Calculated properties

With PBEsol, we obtain for SnZn3O4 [P4/mmm] a min. optical phonon freq. at Γ (imag. as negative) of -284.4 cm⁻¹.
Calculations on TiTaNbIr9 [P4mm] with MACE-MPA-0 (machine-learned potential) yield a min. optical phonon freq. at Γ (imag. as negative) of 81.56 cm⁻¹.
With PBE, we obtain for a free-standing 2D crystal of AlCuI4 (in-plane εxx = εyy = +1%) a min. optical phonon freq. at Γ (imag. as negative) of -42.35 cm⁻¹.
Calculations on Li5Sb [R32] with PET-MAD-S 1.6 (machine-learned potential) yield a min. optical phonon freq. at Γ (imag. as negative) of 116.0 cm⁻¹.
Calculations on GaYN2 [P3m1] with PBE yield a min. optical phonon freq. at Γ (imag. as negative) of 119.5 cm⁻¹.
Calculations on TaCd3 [Pm-3m] with SevenNet-0 (machine-learned potential) yield a min. optical phonon freq. at Γ (imag. as negative) of 90.90 cm⁻¹.
Calculations on scheelite-type potassium pertechnetate (pressure: 9 GPa) with PBE yield a min. optical phonon freq. at Γ (imag. as negative) of 82.33 cm⁻¹.
With PET-OMat-S (machine-learned potential), we obtain for InGaAl5As7 [Cm] a min. optical phonon freq. at Γ (imag. as negative) of 50.06 cm⁻¹.